## Co2PdSe4 (P1, #1), Cm ordered phase
HSE06 results
theoretical E_gap: 0.00 eV

## Pb4MnSe2Te3 (I4mm)
HSE06 results
remark: not the ground state
theoretical E_gap: 0.83 eV